DFT results

DD-r2SCAN gives Pt on Si's site next to Se on Si's site in diamond cubic Si in Fd-3m (net spin 1 μB at charge +1 and 2 μB at charge 0) (remark: the spin is unsure; such values missed their lab check) a vertical photoluminescence energy for electron capture at charge +1 of 0.35 eV, a vertical photoionization energy for electron emission from charge state 0 of 0.60 eV, a vertical emission energy for recombination of a valence band hole with the defect in charge state 0 of 0.55 eV and a vertical photoionisation energy for hole release from charge state +1 of 0.79 eV.